Calculated properties

Q: What does r²SCAN+rVV10 give for F/Pd(111) with 7.6 F atoms nm⁻² adsorbed on the originally clean surface (0.79 nm² supercell) (remark: a rebuilt layer, which a real surface needn't reach; from a provisional projection; its electronic state is in doubt; r2SCAN+rVV10's magnetism here may be an artefact)?
A: The average F–Pd ICOHP of added F bonded to 3 Pd is -1.35 eV and the average covalent bond order ICOBI between F and Pd for newly added F bonded to 3 Pd is 0.17.